Calculated properties

Compound & Symmetry & System & Method & Remark & Result \\
\hline
Hf2SiGeO8 & C222 & - & DFT (PBE) & - & density 6.730 g/cm³; ⟨d$_{NN}$⟩ 1.878 Å; a-axis lattice constant 5.377 Å; cell parameter along the b axis 9.989 Å; unit-cell edge length c 5.381 Å; mean bond length at the Ge site for 6-fold coordination 1.948 Å \\
(11$\bar{2}$0)-oriented trigonal Sn$_2$CuAu surface & P$\bar{3}$m1, #164 & 6.3 Å thick layer & DFT (PBEsol) & - & electronic density of states near the Fermi level (within about 0.2 eV) 0.561 states/eV per atom \\
BiSb3Se2Te4 & - & Sn substituting for Sb (site 1 of 3) in a sheet, 1 in 6 & DFT (PBEsol) & doubtful & ΔE$_{sub}$ 0.0 eV \\
monoclinic ordered Mg$_{0.8}$Zn$_{0.2}$O & C2/m, #12 & - & rigid-ion Morse (force field) & - & Voigt–Reuss–Hill shear modulus 103.1 GPa; isotropic Young's modulus in the Voigt–Reuss–Hill (VRH) scheme 257.8 GPa; Voigt-Reuss-Hill Poisson ratio ν$_{VRH}$ 0.251; polycrystalline P-wave velocity 8.515 km s⁻¹; polycrystalline transverse sound velocity 4.912 km s⁻¹; θ$_D$ from elastic constants 768.5 K \\
(0001)-oriented C40 CrSi$_2$ surface & P6$_2$22, #180 & 10.5 Å thick layer & HSE06 hybrid DFT & - & ionisation energy 4.2 eV \\
Fe2Co3Cu3 & P4mm & neutral Fe vacancy (next to 4 Co and 8 Cu), 32-atom cell & DFT (PBEsol) & - & average nearest-neighbor outward relaxation at the defect site -0.027 Å; maximum atomic displacement in the host lattice 0.045 Å \\
trigonal ordered CdSe$_{0.5}$Te$_{0.5}$ & P3m1, #156 & Bi incorporated on the Te sublattice, 1 out of 9 & DFT (PBEsol) & - & computed ε(lowest unoccupied) − ε(highest occupied) 0.000 eV \\
Heusler SnFeRu$_2$ & - & neutral Sn-on-Ru antisite defect, cell size N$_{atoms}$ = 32 & r2SCAN+rVV10 & - & electronic density of states near the Fermi level (within about 0.4 eV) 0.322 states/eV per atom; near-E$_F$ spin polarization 14.06 %; net magnetic moment of the simulation cell (spin only) 34.86 Bohr magnetons; largest on-site spin moment 3.322 Bohr magnetons \\
monoclinic Zn$_4$TeS$_2$Se & Pm, #6 & - & Stillinger-Weber (force field) & - & cell volume per atom 23 Å^3/atom \\
cubic ordered HgTe$_{0.25}$S$_{0.75}$ & P$\bar{4}$3m, #215 & neutral Te monovacancy, cell size N$_{atoms}$ = 32 & DFT (PBEsol) & - & average nearest-neighbor outward relaxation at the defect site -0.513 Å; maximum atomic displacement in the host lattice 0.873 Å \\
trigonal TaSi$_2$C$_3$ & P3m1, #156 & - & revTPSS & - & electronic density of states near the Fermi level (within about 0.4 eV) 0.309 states/eV per atom \\
monoclinic Co$_5$Fe$_2$ & C2/m, #12 & - & r2SCAN meta-GGA & - & net magnetic moment μ 2.1 μB per atom \\